When HfZrNi2GaSb (Fdd2) is calculated with optB88-vdW (remark: doubtful: it includes the strain energy of another functional's geometry), the mixing energy relative to Zr2Ni2GaSb and Hf2Ni2GaSb in the I-42d structure is 0.015 meV/atom.